formula	space group	case	theory	remark	result
amorphous indium gallium zinc oxide with an atomic ratio of In:Ga:Zn = 5:1:6	-	Zn atom (bonded to 4 O; 3.55 Å from the defect) at interstitial H (charge -1; as H on metal; nearest metals Zn at 1.7 Å, In at 1.9 Å, Zn at 2.2 Å, Zn at 3.3 Å and In at 3.5 Å)	r2SCAN	such values missed their lab check; a learned potential made the glass; usually not the lowest form at this charge	⁶⁷Zn NQCC (C_Q) -18.7 MHz; quadrupolar asymmetry 0.34
surface-hydroxylated m-HfO2(-111) (2.3 OH_t and 2.3 OH_br per nm²)	-	surface O atom (bonded to 3 Hf, and to Ga of the adsorbate; 1.7 Å below the adsorbate-free surface's top heavy atom) beside the adsorbed product of the step O-H* + O-Ga(OH)2* → (O)2Ga(OH)* + H2O (earlier: GaMe3 binds at O-H and loses Me as CH4, then H2O replaces the grafted group's Me with OH, releasing CH4 (twice)), adsorbed at an areal density of 0.76/nm²	r2SCAN on r2SCAN+rVV10 geometries	the product may have lower forms	initial-state Bader charge of O (no core hole) -1.35 e; Bader charge on O in the core-hole state, including the charge of the hole -0.83 e
clean Al(111)	-	Si atom (bonded to 2 N and 2 C) of intact adsorbed SiMe2(NMe2)2, adsorbed at an areal density of 0.91/nm²	RPBE ΔSCF on r2SCAN+rVV10 geometries	not checked against measurements; the hole is probably overscreened in this small cell	core-level Si 2p3/2 binding-energy shift (relative to Si bonded to 2 N and 2 C in gaseous SiMe2(NMe2)2, after adding the adsorbate-free surface's work function) 0.28 eV
β-N4Si3	P6_3/m	Bi replacing Si (Bi_Si), charge 0, spin 1/2, about Cs symmetry, nucleus: Si with 4 N at 1.69 to 1.76 Å, 3.97 Å from the atom with the most spin	HSE06	this charge is never the stable one	spin density integrated over the atom's Voronoi cell 0.005 electrons; s-orbital spin population in the atom's PAW sphere -0.001 electrons; integrated p spin density inside the atomic PAW sphere 0.001 electrons; atomic d spin population ρd (PAW sphere) 0.002 electrons
amorphous GeSe2	-	one CH4 molecule, at one cell's bottleneck, centred 2.25 Å from the nearest atom of the undisturbed glass, closest contact H to Se 2.77 Å	r2SCAN on r2SCAN+rVV10 geometries	not checked against measurements; a learned potential made the glass	bottleneck energy of the easiest permeation path through the glass, relative to the permeant in vacuum 0.97 eV; overall diffusion barrier along the optimal minimum-energy path (MEP) through the glass, referenced to the lowest-energy site 1.03 eV
tetragonal SrTiO3	I4/mcm	vacancy of Ti, net spin 1 μB at charge -1 and 0 μB at charge -2, in a metastable form at charge -1	r2SCAN	one charge is never the lowest (negative U); one charge would lose its carrier to a band; depends on the cell's size; may include a distortion of the host itself; such energies were too low in their lab check	vertical emission energy for recombination of a conduction band electron with the defect in charge state -1 1.08 eV; vertical valence-band-to-defect transition energy, initial charge -1 1.22 eV
gaseous As(iPr)3	-	name: triisopropylarsine	binary-encounter-Bethe (BEB) theory on Hartree-Fock orbitals with an ωB97M-V threshold	not checked against measurements	peak position of the electron-impact ionization cross section 72 eV
free-standing (100) slab of nonpolar orthorhombic (Pbcn) ZrO2 with 6 cation layers	-	indices referred to a 5.0 × 5.6 × 5.2 Å cell, in-plane lattice parameters optimized, as-cut areas used, clean surfaces	HSE06 on r2SCAN+rVV10 geometries	not checked against measurements; the Pbcn crystal isn't quite a minimum; the film left that phase as it relaxed, and what it became depends on the search	surface excess energy per unit area relative to the parent crystal, averaged over both sides 1.165 J m-2; energy with respect to the bulk monoclinic (P21/c) phase 464.7 meV per cation; absolute difference in E_vac between the top and bottom surfaces 0.00 eV
4-atom Mg cluster on TiN(111) terminated by a complete F layer at the positions of the next N layer	-	lowest-lying isomer found, unreacted with the support	r2SCAN+rVV10	this method missed its lab check; an idealized termination	−E_form per atom of the adsorbed cluster, relative to isolated adatoms (positive = stable) 0.54 eV; single-atom removal energy, referenced to an isolated adatom on the surface 0.67 eV; ΔE per atom relative to bulk metal 1.15 eV; energy released per atom on forming the adsorbed cluster from free gas-phase atoms (positive if exothermic) 0.67 eV; binding energy relative to separate adsorbed clusters of 2 and 2 atoms (positive if bound) 0.90 eV
RhSi	P2_13	B20 structure, [111] uniaxial tensile loading, lateral stresses relaxed to zero	RPBE	the same calculation in r2SCAN missed its lab check	ideal strength in tension (first peak of the true stress vs. strain curve) 17.7 GPa
amorphous InZnO_x (In/Zn = 2/1)	-	In atom (neighbours O at 2.12, 2.13, 2.15 and 2.18 Å; H at 1.79 Å; nearest metal Zn at 3.09 Å; 1.79 Å from the defect) at an O vacancy holding one H (charge +1; as H on metal; the missing O was bonded to 2 In and 1 Zn; nearest metals Zn at 1.8 Å, In at 2.1 Å, In at 2.6 Å, In at 3.7 Å and Zn at 3.8 Å)	HSE06 ΔSCF on r2SCAN geometries	not checked against measurements; a learned potential made the glass; includes a lasting rearrangement of the glass; without the cell's charged background, about 0.2 eV higher per unit of positive charge	In 3d BE shift vs. mean In BE of the defect-free film 0.23 eV
amorphous GaZnO_x (Ga/Zn = 1/5)	-	O atom (bonded to 4 Zn; 3.04 Å from the defect) at an O vacancy holding two H (charge 0; as two H on metals; the missing O was bonded to 2 Ga and 1 Zn; nearest metals Ga at 1.8 Å, Zn at 2.0 Å, Ga at 2.8 Å, Zn at 3.2 Å and Zn at 3.3 Å)	r2SCAN	such values missed their lab check; a learned potential made the glass; includes a lasting rearrangement of the glass	¹⁷O NMR quadrupolar coupling parameter C_Q 1.64 MHz; quadrupolar asymmetry 0.19
rock salt Al0.67Sc0.33N with Si on 4.17% of the cation sites and C on 4.17% of the anion sites	-	stress-free, one quasi-random Al30Sc16Si2C2N46 cell	r2SCAN+rVV10	-	average effective coordination number of Al 5.8; average bond length lav of Al 2.069 Å; average effective coordination number of Sc 5.9; average bond length lav of Sc 2.165 Å; average effective coordination number of Si 5.4; average bond length lav of Si 1.976 Å
MgAl2O4	Fd-3m	spinel structure, in shear on (111) along [1-10], other stresses relaxed	RPBE	-	τ_true(γ = 1.4%) 0.95 GPa; τ_true(γ = 3.5%) 2.36 GPa; τ_true(γ = 7%) 4.59 GPa; τ_true(γ = 10.5%) 6.58 GPa; τ_true(γ = 14%) 8.25 GPa; τ_true(γ = 17.5%) 9.57 GPa
amorphous indium gallium zinc oxide with an atomic ratio of In:Ga:Zn = 1:4:1	-	Ga atom (bonded to 5 O; 3.96 Å from the defect) at an O vacancy holding one H (charge -1; as H on metal; the missing O was bonded to 1 In, 1 Ga and 2 Zn; nearest metals Zn at 1.9 Å, Zn at 2.0 Å, Ga at 2.2 Å, In at 2.2 Å and Ga at 3.4 Å)	HSE06 on r2SCAN geometries	such values missed their lab check; a learned potential made the glass; metals trap two of the electrons, and in HSE06 such forms are almost never as stable as charge +1; includes a lasting rearrangement of the glass; the sign means little, as η is near 1	C_Q(⁷¹Ga) 7.9 MHz
a-InGaZnO4 (6.9 OH/nm²)	-	reaction O-H* + HfCp(NMe2)3 → O-Hf(C5H5)(NMe2)2* + HNMe2 (first ligand exchange), 1.16 nm² supercell	r2SCAN+rVV10	one patch of a glass that a learned potential made	ZPE contribution to Ea (from the adsorbed state) -0.04 eV; ZPE correction to the TS energy (relative to separated reactants) -0.02 eV; ZPE contribution to the adsorption energy of the intact reactant 0.01 eV; ΔZPE (separated reactants → separated products) 0.03 eV
Ir	Fm-3m	Ar interstitial (Ar_i), ground-state configuration, Ar adjacent to 4 Ir	r2SCAN	rough, from a coarse k-mesh	trace of the relaxation volume tensor 25.3 Å^3
α-cristobalite SiO2(101) with 4.9 single silanols per nm²	-	band of the O-H stretch of hydrogen-bonded OH bonded to Si (one mode per cell) at the reacting site before the step O-HfCl3* + NH3 → O-HfCl2(NH2)* + HCl (earlier: HfCl4 binds at O-H and loses Cl as HCl), 1.6 nm² cell	rev-vdW-DF2	such values missed their lab check in r2SCAN+rVV10	ω_harm 3487 cm^-1
clean Ta(110)	-	reaction N2H4 → NHNH2* + H* (dissociative adsorption), 1.23 nm² surface cell	r2SCAN+rVV10	-	d(H–N) at the TS (bond cleaved) 1.24 Å; lower bound on ν‡ (imaginary mode, absolute value) 1034 cm^-1
a-HfAl2O5	-	reaction Hf-O + H2 → Hf-H + H-O of one molecule with one Hf-O bond, at a 2.11 Å Hf–O bond taken as representative, attacked Hf coordinated to 7 O, leaving O to 2 Al and 1 Hf at angles of 100° and 101° to the bond, FS	r2SCAN+rVV10	a learned potential made the glass; other bonds change too; the attacked bond doesn't fully break	internuclear distance r between the attacked hafnium and the leaving oxygen 2.41 Å; distance from the molecule-derived attacking H to the attacked Hf site 1.95 Å; H(attacking)–H(transferred) distance 1.86 Å; d(O_leaving–H_transferred) 0.98 Å
W adatom on (110)-oriented C11b WSi2 with a mixed Si/W top layer	-	ideal bulk-truncated surface	r2SCAN	not checked against measurements; its lowest form is W on Si's site plus Si adatom; uses lower magnetic states in which it wasn't relaxed; this ideal face wouldn't be stable in equilibrium	hop-rate prefactor across [-110] (Vineyard, harmonic approximation) 3.2 THz; unstable-mode frequency at the saddle point, across [-110] (magnitude) 1.7 THz
sinoite (N2OSi2)	-	defect pair of C replacing N and an O-on-N antisite defect (C_N–O_N), spin-1/2 center with charge +1 and roughly C1 symmetry	DD-PBE0 on HSE06 geometries	-	total spin-up minus spin-down population of the C atoms 0.81 electrons; total spin-up minus spin-down population of the N atoms 0.08 electrons; total spin-up minus spin-down population of the O atoms 0.06 electrons; total spin-up minus spin-down population of the Si atoms 0.05 electrons
Co	P63/mmc	in shear on (11-20) along [0001], other stresses relaxed	r2SCAN	the same calculation in PBEsol missed its lab check; this functional wrongly puts hcp cobalt above fcc, which may make its peak early; in PBEsol an instability sets in before the peak	ideal shear strength τ_max (first peak of true stress vs. strain) 6.80 GPa
calcium and silicon co-doped GaN, hexagonal BN-like polymorph with planarity enforced, 8.33% and 8.33% of cation sites respectively	-	epitaxially strained to the (0001) plane of the wurtzite phase at -2% biaxial strain, single Ga40Ca4Si4N48 SQS	r2SCAN+rVV10	-	V per cation 23.48 Å^3; lattice parameter ratio c/a 1.757; mean in-plane stress (tensile positive) -17.4 GPa